Simulation summary

* tetragonal Ba2HfS4 (space group I4/mmm, no. 139): r2SCAN+rVV10 shear modulus 34 GPa, E 86 GPa
* monoclinic Li4Sr2MgSi2N6 (space group C2/m, no. 12): r2SCAN meta-GGA shear modulus 74 GPa, E 176 GPa
* monoclinic Sc2SnTe4 (space group C2/m, no. 12): r2SCAN+rVV10 shear modulus 21 GPa, E 54 GPa
* tetragonal YScSb (space group P4/nmm, no. 129): r2SCAN+rVV10 shear modulus 48 GPa, E 119 GPa
* tetragonal Ag2TeI4 (space group I4/m, no. 87): r2SCAN+rVV10 shear modulus 8 GPa, E 20 GPa
* monoclinic Sb3Te2Se2 (space group C2/m, no. 12): r2SCAN+rVV10 shear modulus 11 GPa, E 31 GPa
* monoclinic NaCu3Al9 (space group C2/m, no. 12): r2SCAN meta-GGA shear modulus 44 GPa, E 114 GPa
* Cd4TeS3 (space group I-42m): r2SCAN+rVV10 shear modulus 15 GPa, E 42 GPa
* tetragonal Li2CaCeF8 (space group I-4, no. 82): r2SCAN+rVV10 shear modulus 27 GPa, E 72 GPa
* orthorhombic Ho2Rh3Sn5 (space group Cmc21, no. 36): r2SCAN meta-GGA shear modulus 45 GPa, E 119 GPa
* C14 TiCr2: r2SCAN meta-GGA shear modulus 74 GPa, E 200 GPa
* orthorhombic KLi2BO3 (space group Pnma, no. 62): r2SCAN+rVV10 shear modulus 23 GPa, E 62 GPa